Calculated properties

Formula & Case & Method & Remark & Result \\
\hline
gaseous C3F6 & name: hexafluoropropene & binary-encounter-Bethe (BEB) theory on Hartree-Fock orbitals with an ωB97M-V threshold & - & peak total electron-impact ionization cross section 9.56 Å² \\
Ni diffusion along the Σ5 (001) twist grain boundary in fcc Cu & - & r²SCAN & this method missed its lab check; may depend on the cell's width & segregation energy from its most stable site in bulk Cu (negative if bound) 0.01 eV \\